According to r²SCAN, ScZrPd$_{2}$ (Cmcm) has an electric field gradient V$_{zz}$ at Sc of -0.59 ×10²¹ V/m², a quadrupole asymmetry parameter for scandium of 0.15, a magnitude of the Sc quadrupole coupling constant of 3.14 MHz, a highest Sc NQR frequency of 0.670 MHz, an electric field gradient V$_{zz}$ at Zr of -1.32 ×10²¹ V/m² and a quadrupole asymmetry parameter for zirconium of 0.60. According to r²SCAN, Ca$_{2}$Ni$_{3}$ZnP$_{4}$ (P-4m2) has an electric field gradient V$_{zz}$ at Ca of 0.84 ×10²¹ V/m², a quadrupole asymmetry parameter for calcium of 0.60, a magnitude of the Ca quadrupole coupling constant of 0.827 MHz, a highest Ca NQR frequency of 0.170 MHz, an electric field gradient V$_{zz}$ at Zn of -0.19 ×10²¹ V/m² and a quadrupole asymmetry parameter for zinc of 0.00. At the r²SCAN level, K$_{2}$(BF$_{4}$)F$_{2}$ (Cm) shows an electric field gradient V$_{zz}$ at B of -0.29 ×10²¹ V/m², a quadrupole asymmetry parameter for boron of 0.44, a magnitude of the B quadrupole coupling constant of 0.287 MHz and a highest B NQR frequency of 0.148 MHz. According to r²SCAN, ScHf$_{2}$Pd$_{3}$ (Imma) has an electric field gradient V$_{zz}$ at Sc of -0.66 ×10²¹ V/m², a quadrupole asymmetry parameter for scandium of 0.36, a magnitude of the Sc quadrupole coupling constant of 3.49 MHz and a highest Sc NQR frequency of 0.739 MHz. According to r2SCAN+rVV10, BaSnAs (P4/nmm) has an electric field gradient V$_{zz}$ at Ba of 10.5 ×10²¹ V/m², a quadrupole asymmetry parameter for barium of 0.00, a magnitude of the Ba quadrupole coupling constant of 59.9 MHz, a highest Ba NQR frequency of 29.9 MHz, an electric field gradient V$_{zz}$ at Sn of -22.9 ×10²¹ V/m² and a quadrupole asymmetry parameter for tin of 0.00. According to r²SCAN, CaZrNi$_{2}$As$_{2}$ (P6$_{3}$/mmc) has an electric field gradient V$_{zz}$ at As of 0.00 ×10²¹ V/m². According to r²SCAN, MnZnSn$_{4}$ (I4/mcm) has an electric field gradient V$_{zz}$ at Mn of 1.09 ×10²¹ V/m², a quadrupole asymmetry parameter for manganese of 0.00, a magnitude of the Mn quadrupole coupling constant of 8.68 MHz, a highest Mn NQR frequency of 2.60 MHz, an electric field gradient V$_{zz}$ at Zn of -3.63 ×10²¹ V/m² and a quadrupole asymmetry parameter for zinc of 0.00. At the r²SCAN level, ZrSn2 (P6222) shows an electric field gradient V$_{zz}$ at Zr of -0.89 ×10²¹ V/m², a quadrupole asymmetry parameter for zirconium of 0.50, a magnitude of the Zr quadrupole coupling constant of 3.81 MHz, a highest Zr NQR frequency of 1.09 MHz, an electric field gradient V$_{zz}$ at Sn of -12.5 ×10²¹ V/m² and a quadrupole asymmetry parameter for tin of 0.68. At the r²SCAN level, Rh$_{4}$ZnIn$_{3}$ (P4/mmm) shows an electric field gradient V$_{zz}$ at Zn of 0.24 ×10²¹ V/m², a quadrupole asymmetry parameter for zinc of 0.00, a magnitude of the Zn quadrupole coupling constant of 0.702 MHz and a highest Zn NQR frequency of 0.211 MHz. At the r²SCAN level, CaY$_{4}$In$_{5}$ (P4/mmm) shows an electric field gradient V$_{zz}$ at Ca of -0.42 ×10²¹ V/m², a quadrupole asymmetry parameter for calcium of 0.00, a magnitude of the Ca quadrupole coupling constant of 0.412 MHz and a highest Ca NQR frequency of 0.088 MHz. At the r²SCAN level, Sr3IrN3 (P63/m) shows an electric field gradient V$_{zz}$ at Sr of 10.4 ×10²¹ V/m², a quadrupole asymmetry parameter for strontium of 0.35, a magnitude of the Sr quadrupole coupling constant of 77.0 MHz, a highest Sr NQR frequency of 12.7 MHz, an electric field gradient V$_{zz}$ at N of -3.58 ×10²¹ V/m² and a quadrupole asymmetry parameter for nitrogen of 0.19. At the r²SCAN level, Sr$_{2}$Au$_{3}$Ga$_{4}$Sb (P-4m2) shows an electric field gradient V$_{zz}$ at Sr of 2.61 ×10²¹ V/m², a quadrupole asymmetry parameter for strontium of 0.80, a magnitude of the Sr quadrupole coupling constant of 19.3 MHz, a highest Sr NQR frequency of 3.04 MHz, an electric field gradient V$_{zz}$ at Sb of -23.5 ×10²¹ V/m² and a quadrupole asymmetry parameter for antimony of 0.00.